Computed values

Formula; Space group; System; Theory; Remark; Result
ordered Rb2S0.5Se0.5; P4/mmm, tetragonal; neutral S on the Se site, 48-atom supercell, elemental reference states; r2SCAN meta-GGA; -; defect formation energy 0.10 eV
Cu2 Ge1 O4; C2/c, monoclinic; Au substitutional on Cu, 1-in-8 replacement; GGA-PBEsol; doubtful: it relaxed to a cell whose proportions differ from the given one's by over 8%; substitution energy 1.70 eV
BaIr4In6; -; (001) film, about 10 Å thick (on the ordered crystal's own axes); GGA-PBEsol; -; density of states within about 0.2 eV of the Fermi level 0.700 states/eV per atom
Ag1 As1 O3 (110); C2/m, monoclinic; slab thickness = 4.1 Å; DFT-LDA; -; surface energy 0.60 J/m²
Ir4 Ta3 W1; Pmmm, orthorhombic; Cu substitutional on Ir (next to 4 Ir and 8 Ta), 1-in-16 replacement; r2SCAN+D3(BJ); -; substitution energy 1.48 eV
Ag2HfCl6; P-31m; sheet, 1 layer; r2SCAN+rVV10; -; cleavage energy 0.18 J/m²
La2SnI2; P-3m1; sheet, 3 layers; LAK; -; electron affinity 4.18 eV
CsHgAlF6; P312; neutral Hg interstitial, 27-atom cell, from the pure elements; r2SCAN+D3(BJ)-ATM; doubtful: it includes the strain energy of another functional's geometry; defect formation energy 0.35 eV